First-principles data

## wurtzite BeTe [P63mc], carriers: holes
full matrix elements in PBEsol, on HSE06's bands results
hole mobility μh (full matrix elements): 800 cm² V⁻¹ s⁻¹